First-principles data

[BLYP] CSi₃Ge₄ in No. 160: near-Fermi-level density of states (DOS, window half-width ≈ 0.2 eV) = 0.069 states/eV per atom
[r2SCAN] BPO₄ (boron phosphate) in No. 216: ε_s = 4.9
[PBEsol] Hf₃ZrS₈ in No. 10 (remark: doubtful: the cell's symmetry or starting geometry may have kept it from a lower structure): theoretical E_g^dir = 0.278 eV
[B1WC] ZnGaAlS2O2 in C2, -2% biaxial strain in the (001) plane: theoretical E_g^dir = 2.800 eV, strain energy per atom = 7.825 meV per atom, mean in-plane stress σ_∥ (positive = tensile) = -3.800 GPa